Computed values

When Ru2CaO6 (P-31m) is calculated with DFT-r2SCAN, the net moment is 0.0 μB per atom.